Computed values

Crystal & Case & Functional & Remark & Ground-state QTAIM charge of O [e] & Bader charge on core-ionised O, counting the hole's positive charge [e] & Adsorbate Bader electron gain in the core-hole state (overstates charge transfer) \\
\hline
am-SiO2 with a surface concentration of 4.1 Si-CH3 moieties per nm² & O atom (in a molecule with no bond to the surface; bonded to P) of intact adsorbed BuPO3H2, coverage 0.69 per nm² & r2SCAN on r2SCAN+rVV10 geometries & one small patch, and a learned potential made the glass & -1.48 & -0.82 & 0.07 \\